[ωB97X-D3(BJ)] gaseous MoH(CH2SiH2CH2SiH3)Cp2: permanent dipole moment = 3.04 D
[rev-vdW-DF2] gaseous Ti2(C7H17N2O)4O2 (C7H17N2O has SMILES CN(C)CC([O-])CN(C)C), from the crystal with space group C2/c, 2 formula units per primitive cell, an ordered model of a disordered crystal: total dipole moment = 0.61 D, average Ti–O bond length = 1.879 Å, average Ti–N bond length = 2.417 Å, average distance between bridged Ti atoms = 2.805 Å